Simulation summary

[r2SCAN+rVV10] clean Mo(110) surface, Hf atom (bonded to 4 N) of intact adsorbed Hf(NEtMe)4, θ = 0.65 nm⁻²: shortest bond length Hf-N = 2.08 Å, longest bond length Hf-N = 2.19 Å, height above the adsorbate-free surface's top heavy atom = 2.7 Å